HSE06 predicts that the P-H pair (P_Si–H_i) in 4H-carborundum (P63mc) (4H polytype, charge +1, spin 1/2, on the hexagonal site of Si, about C3v symmetry, nucleus: H with 1 C at 1.09 Å and 1 P at 1.75 Å, part of the defect, 1.75 Å from the atom with the most spin) (remark: this charge is never the stable one) has a ¹H A-tensor principal component of least magnitude of 15.0 MHz, a ¹H A-tensor principal component of second-largest magnitude of -26.7 MHz and a ¹H A-tensor principal component of greatest magnitude of -26.7 MHz.